crystal	method	interface energy [J/m2]
PdSi on AlGaAs2(001)	r²SCAN	0.877
Ir/ZnTe(110)	r²SCAN	1.45
HfGe/SiGe(001)	r²SCAN	1.36
Ta on ZnS(110)	r²SCAN	0.0742